DFT-r2SCAN gives an O atom (neighbours Ga at 1.84 Å (which has 4 O), Ga at 1.88 Å (3 O), Ga at 1.94 Å (4 O); 2.72 Å from the defect) at an O vacancy (charge +1; the missing O was bonded to 2 In and 1 Ga; nearest metals Ga at 1.8 Å, In at 2.3 Å, In at 2.6 Å, Zn at 2.7 Å and Ga at 3.1 Å) in amorphous InGaZnO4 with a low mass density of 4.75 g cm⁻³ (remark: not checked against measurements; a learned potential made the glass; this form is never the stable one in HSE06) an isotropic ¹⁷O hyperfine coupling of -61.4 MHz, a principal ¹⁷O hyperfine value (smallest in size) of -50.2 MHz, a principal ¹⁷O hyperfine value (middle in size) of -50.7 MHz and a principal ¹⁷O hyperfine value (largest in size) of -83.4 MHz.
DFT-r2SCAN predicts that a Pt vacancy defect (VPt) in Pt2Al3 (P-3m1) has a relaxation volume (135-site supercell) of -4.0 Å³.
r2SCAN+rVV10 predicts that the etch step (*Si)SiI3 + HF(g) + H2O(g) → *SiH + H2O(g) + SiI3F(g) (HF breaking the last Si-Si back bond, with H2O as the proton's relay) on hydrogen-terminated silicon (111) with one Si-H bond per top-layer atom (periodic slab with a lateral area of 1.15 nm²) has a change in the cell's outward dipole (after the step, with any gaseous product gone, from the surface before the step) of 0.14 e Å.
ωB97M-V/C-PCM//B3LYP-D4 gives the aqueous cleavage of the Ge-Ge bond of GeH2(GeH3)-GeH3 (a cluster model of germanium) by OH⁻ with N(CH3)4⁺ (3 further explicit waters, etchant at 1 mol/L, its parts already together, direct path with no adduct) (remark: this method missed its lab check; the change with temperature is unreliable; ωB97M-V's barriers for Ge and SiGe are far above those from measured etch rates) a log10 of the Eyring rate per bond in s⁻¹ (80 °C, 1 mol/L of preassociated etchant) of -2.5.
optB88-vdW//rev-vdW-DF2 predicts that the elementary step *Zn(C2H5) + *RuF5 → *Zn(C2H5)F + *RuF4 on the Ru(0001) surface (remark: the same calculation in rev-vdW-DF2 missed its lab check; further bonds break past the saddle) has an activation barrier from the separately adsorbed reactants of 0.04 eV.
r2SCAN+rVV10//rev-vdW-DF2 gives Mo(321) with adsorbed SiH3F (remark: the same calculation in rev-vdW-DF2 missed its lab check on binding energies; some starts fell apart, so it may be short-lived) a harmonic free energy of adsorption at 10 Pa (200 °C) of -1.50 eV, a harmonic free energy of adsorption at 10 Pa (300 °C) of -1.25 eV and a harmonic free energy of adsorption at 10 Pa (400 °C) of -1.00 eV.
r2SCAN+rVV10 predicts that a zero-bias junction of FE Hf0.5Zr0.5O2(001) (Pca2_1) with Ti-terminated TiN(111) on both sides (8 cation planes thick, ordered alloy, rock-salt TiN strained to fit the film, abrupt single-domain model, polarization counted from cubic fluorite, polarized from bottom to top, with one O vacancy between cation planes 5 and 6 from the bottom, on a site that is fourfold in the bulk, one per 79 Å², neutral cell, planes counted from the interface that the polarization points away from) (remark: not checked against measurements; the film became distorted at an interface) has a density of states at the Fermi level in cation plane 7 of 0.063 per eV per cation and a density of states at the Fermi level in cation plane 8 of 0.33 per eV per cation.
r2SCAN with semicore states predicts that an In atom (bonded to 5 O at 2.02 to 2.49 Å) in In2O3 with an amorphous structure (undefected host, quenched structure no. 2) (remark: such values missed their lab check, which had only other elements; a learned potential made the glass) has a quadrupole coupling C_Q of ¹¹⁵In of -273 MHz.
r2SCAN+rVV10 gives TiO2:Ge (α-PbO2 structure, 4 Ge_Ti in the 8-f.u. cell) (P1, one SQS, σij = 0) (remark: not checked against measurements; the α-PbO2-type cell's phonons weren't tested) a shortest lattice constant of 4.439 Å, a middle lattice constant of 4.824 Å, a longest lattice constant of 5.401 Å, a volume per formula unit of 28.91 Å³ and a largest displacement from an ideal site of 0.11 Å.
HSE06 (partly with r2SCAN force constants) + T-matrix and Boltzmann transport predicts that Ga on Al's site in wurtzite AlN (P63mc) (neutral, 1e20 defects/cm³) (remark: the same calculation in r2SCAN missed its lab check) has a mean phonon-defect scattering rate from the force-constant change alone (2 THz) of 0.0050 ns⁻¹, a mean phonon-defect scattering rate from the force-constant change alone (3 THz) of 0.026 ns⁻¹, a mean phonon-defect scattering rate from the force-constant change alone (4 THz) of 0.088 ns⁻¹, a mean phonon-defect scattering rate from the force-constant change alone (6 THz) of 0.78 ns⁻¹, a mean phonon-defect scattering rate from the force-constant change alone (8 THz) of 6.5 ns⁻¹ and a mean phonon-defect scattering rate from the force-constant change alone (12 THz) of 4.8 ns⁻¹.
RPBE//r2SCAN+rVV10 predicts that the reaction HCl(g) → HCl(surface, split or whole) on initially bare a-HfO2 with 2.5 HCl adsorbed per nm² (lateral cell area of 1.20 nm²) (remark: not checked against measurements; a rebuilt layer, which a real surface needn't reach; one patch of a glass that a learned potential made) has a mean reaction energy (from zero up to this coverage) of -1.15 eV and a mean reaction energy (from 0.8 per nm² up to this coverage) of -0.81 eV.
HSE06 on r2SCAN+rVV10 geometries predicts that the planar-constrained layered hexagonal phase of AlN with scandium occupying entire c-axis columns at a cation fraction of 41.7% (unstrained Al28Sc20N48 supercell) (remark: not checked against measurements) has a highest filled level relative to the wurtzite phase's (aligned at the anions) of 1.35 eV and a lowest empty level relative to the wurtzite phase's (aligned at the anions) of -0.53 eV.
r2SCAN-D4/SMD//B3LYP-D4 predicts that Si-Si scission by OH⁻(aq) (Si model cluster: Si(OH)2F-SiH3) (with 3 extra explicit water molecules and 1 M etchant, via an associative route) (remark: this method missed its lab check; the change with temperature is unreliable) has a log10 of the Eyring rate per bond in s⁻¹ (80 °C, 1 mol/L of etchant) of 5.8.
r2SCAN+rVV10 predicts that the band of the Ru-C stretch of CH bonded to two C and Ru (mixed with the skeletal bend at Ru bonded to five C and two O; skeletal bend at CH bonded to two C and Ru; one mode per cell) at the reacting site after the step O-H* + Ru(EtCp)(dmpd) → O-Ru(EtCp)* + Hdmpd (dmpd = 2,4-dimethylpentadienyl) on α-cristobalite SiO2(101) surface with 4.9 single silanol groups per nm² (lateral cell size 1.6 nm²) (remark: not checked against measurements; the product may have lower forms; less sure, as it couples to atoms that were held) has an infrared intensity (per cell, field normal to the surface) of 1.0 km/mol.
B2GP-PLYP-D3(BJ)//ωB97X-D3(BJ) gives gaseous VO(NH2)⁻ (quartet, anion of: amidooxovanadium) (remark: the doublet is spin-contaminated, so the true gap may differ much) an electronic energy of the doublet relative to the quartet of 0.41 eV.
ωB97X-D3(BJ) predicts that gaseous SnH2(NHMe2)⁺ (doublet, cation of: (dimethylamine)dihydridotin) has a zero-point energy of 2.971 eV.
HSE06 on r2SCAN geometries gives an O atom (bonded to 1 In, 1 Ga and 1 Zn; 2.64 Å from the defect) at interstitial H (charge -1; as H on metal; nearest metals Ga at 1.7 Å, In at 2.1 Å, In at 2.4 Å, Zn at 2.8 Å and In at 3.0 Å) in amorphous In-Ga-Zn-O (In:Ga:Zn = 1:2:1) (remark: such values missed their lab check; a learned potential made the glass; usually not the lowest form at this charge; includes a lasting rearrangement of the glass) a quadrupole coupling C_Q of ¹⁷O of 4.54 MHz.
r2SCAN-D4//ωB97X-D3(BJ) predicts that the gas-phase dissociation OiPr → iPr + O (parent molecule: isopropoxyl radical) (remark: not checked against measurements) has a bond dissociation energy at 0 K of 3.91 eV.
transition-state theory with Eckart tunneling on r2SCAN-D4//ωB97X-D3(BJ) gives the gas-phase reaction HfCl4 + HOSiH2OSiH2OH → Hf(OSiH2OSiH2OH)Cl3 + HCl (path: direct proton transfer from the second OH; second reactant: a molecular model of a pair of neighbouring silanols; surface modeled: silica) (remark: not checked against measurements; overstated, as the saddle lies below the reactants) a log10 of the rate constant in cm³ molecule⁻¹ s⁻¹ (100 °C, high-pressure limit) of -9.6, a log10 of the rate constant in cm³ molecule⁻¹ s⁻¹ (200 °C, high-pressure limit) of -9.8, a log10 of the rate constant in cm³ molecule⁻¹ s⁻¹ (300 °C, high-pressure limit) of -10.6 and a log10 of the rate constant in cm³ molecule⁻¹ s⁻¹ (400 °C, high-pressure limit) of -11.3.
r2SCAN+rVV10 predicts that polar orthorhombic (Pca21) ZrO2 with Sn on 6.25% of the cation sites (no applied stress, one SQS realization with cell contents Zr30Sn2O64) has a mean Born effective charge of Sn of 4.61 e, a mean Born effective charge of Zr of 5.36 e and a mean Born effective charge of O of -2.66 e.
r2SCAN+rVV10 gives perovskite SrHfO3 with 1 Mg and 2 Ta both substituting for Hf per 8 formula units (most stable ordering identified (P-1), optimized at zero stress) (remark: not checked against measurements) a mean bond length of Sr of 2.706 Å, a shortest bond of Sr of 2.484 Å, an effective coordination number of Sr of 8.9, a largest displacement of Sr from its ideal site of 0.23 Å, a mean bond length of Mg of 2.084 Å and a shortest bond of Mg of 2.032 Å.
r2SCAN-D4//ωB97X-D3(BJ) predicts that the gas-phase ion-pair formation e⁻ + SbI3 → SbI2⁺ + I⁻ + e⁻ (remark: not checked against measurements) has a thermochemical threshold energy at 0 K of 6.80 eV.
transition-state theory on rev-vdW-DF2//r2SCAN+rVV10 predicts that tetrakis(dimethylamido)hafnium adsorbed on a full inhibitor layer of (dimethylamino)trimethylsilane (bound by SiMe3(NMe2) → SiC5H14N* + ½ H2; 1.8 per nm²), less one molecule per cell, on clean (111) surface of platinum (1.67 nm² slab cell, gas phase at 10 Pa) (remark: not checked against measurements; with estimated vibrations) has a log10 of the equilibrium fractional coverage by the intact molecule, ignoring reactions (250 °C) of 0.0.
rev-vdW-DF2 with HSE06 band edges gives a Se substitutional on O (SeO) in B-tantala (occupying 8f with 2 Ta neighbours averaging 1.92 Å, pure elements as chemical-potential references) (remark: not checked against measurements) a formation energy with Fermi level in mid gap of 4.88 eV and a most stable charge with Fermi level in mid gap of 4 e.